Simulation summary

Calculations on the first intermediate of Zr-O bond rupture in Zr(OH)$_{3}$-OZr(OH)$_{3}$ (cluster representation of ZrO$_{2}$) by HF$_{2}$⁻ and NH$_{4}$⁺ in water (3 further explicit waters, etchant at 1 mol/L, its parts already together, a path on which the metal first binds the new group; at this point: with the bond whole and a new group other than water on the metal) with ωB97M-V/SMD//B3LYP-D4 yield a Wiberg bond index of the Zr–O bond to the leaving group of 1.01 and a WBI(Zr–F, new bond) of 0.62.
Calculations on the transition state of OH⁻-mediated Zr-O bond scission in Zr(OH)$_{3}$-OZr(OH)$_{3}$ (a ZrO$_{2}$ cluster model) in aqueous solution (no further explicit waters, etchant at 1 mol/L, hydrolysis; at this point: Zr-O breaks) with ωB97M-V/SMD//B3LYP-D4 yield a Wiberg bond index of the Zr–O bond to the leaving group of 0.07, an IAO-derived charge of the zirconium center of 1.79 e and an IAO charge on the leaving O of -0.92 e.
With ωB97M-V/SMD//B3LYP-D4, we obtain for the second transition state in the aqueous cleavage of the Zr-O bond of Zr(OH)3-OZr(OH)3 (a cluster model of ZrO2) by HO2⁻ (keeping its O-O bond) (3 further explicit waters, etchant at 1 mol/L, a path on which the metal first binds the new group; at this point: H transfer) a Wiberg bond index of the Zr–O bond to the leaving group of 0.42.
With ωB97M-V/SMD//B3LYP-D4, we obtain for the third intermediate in the aqueous cleavage of the Zr-O bond of ZrF3-OSi(OH)3 (a cluster model of a silicate of Zr) by HF2⁻ (3 further explicit waters, etchant at 1 mol/L, a path on which the metal first binds the new group; at this point: with the bond whole and a new group other than water on the metal) a Wiberg bond index of the Zr–O bond to the leaving group of 0.31, an IAO-derived charge of the zirconium center of 1.90 e and an IAO charge on the leaving O of -0.88 e.
With ωB97M-V/SMD//B3LYP-D4, we obtain for the first transition structure for scission of the Zr-O bond of Zr(OH)$_{3}$-OZr(OH)$_{3}$, a molecular model of ZrO$_{2}$, by the F⁻ ion in water (3 further explicit waters, etchant at 1 mol/L, a path on which the metal first binds the new group; at this point: Zr-F forms) a Wiberg bond index of the Zr–O bond to the leaving group of 0.43 and a WBI(Zr–F, forming) of 0.09.